Computed values

r2SCAN ΔSCF on r2SCAN+rVV10 geometries predicts that a Hf atom (in C6H18HfN3; bonded to 3 N, and to 3 O of the surface) of the adsorbed product of the step O-H* + Hf(NMe2)4 → O-Hf(NMe2)3* + HNMe2 on hydroxylated MgO(111), with 13.1 bridging OH per nm² (coverage 1.09 per nm²) (remark: not checked against measurements; the product may have lower forms; less sure for a transition metal in a compound) has a BE(Hf 4f7/2) − BE(Hf 4f7/2, Hf bonded to 4 N in gaseous Hf(NMe2)4) of -2.05 eV, an initial-state part of the Hf 4f7/2 shift (relative to Hf bonded to 4 N in gaseous Hf(NMe2)4) of -1.36 eV and a final-state (screening) part of the Hf 4f7/2 shift (relative to Hf bonded to 4 N in gaseous Hf(NMe2)4) of -0.69 eV.
transition-state theory on rev-vdW-DF2//r2SCAN+rVV10 gives the etch step (*Si)3SiBr + H2O(g) → (*Si)2SiBr(OH) + *SiH (H2O breaking the Si-Si back bond) on Si(111) with a monolayer of Br (one on each outermost Si atom) (periodic slab with a lateral area of 1.15 nm²) (remark: r2SCAN+rVV10 missed its lab check on barriers; a higher saddle may lie on the way) a base-10 logarithm of the reaction rate in s⁻¹ per unoccupied site, starting from the gaseous reactant at 1 Torr and 25 °C of -39.8, a base-10 logarithm of the reaction rate in s⁻¹ per unoccupied site, starting from the gaseous reactant at 1 Torr and 250 °C of -21.9 and a base-10 logarithm of the reaction rate in s⁻¹ per unoccupied site, starting from the gaseous reactant at 1 Torr and 600 °C of -12.3.
r²SCAN gives an O atom (bonded to 4 In at 2.14 to 2.27 Å) in amorphous mixed oxide of indium, gallium and zinc in the atomic proportions 5:1:3 (defect-free, melt-quenched sample 3) (remark: such values missed their lab check; a learned potential made the glass) a ¹⁷O C_Q of 0.52 MHz and a quadrupolar asymmetry of 0.53.
LAK on r2SCAN geometries predicts that a Zn atom (neighbours O at 1.93, 1.97 and 1.98 Å; nearest metal Ga at 2.93 Å; 1.94 Å from the defect) at an O vacancy (charge +1; the missing O was bonded to 1 In and 2 Zn; nearest metals Zn at 1.9 Å, Zn at 2.0 Å, In at 2.7 Å, Ga at 3.6 Å and Zn at 3.6 Å) in a-InGaZnO$_{4}$ cooled at a rate of 270 × 10¹² K/s (remark: not checked against measurements; a learned potential made the glass; the isotropic part lacks core polarization; this form is never the stable one in HSE06) has an isotropic part of the ⁶⁷Zn hyperfine interaction of 244 MHz, a smallest-magnitude principal value of the ⁶⁷Zn hyperfine tensor of 234 MHz, an intermediate-magnitude ⁶⁷Zn A-tensor principal component of 236 MHz and a largest-magnitude principal value of the ⁶⁷Zn hyperfine tensor of 261 MHz.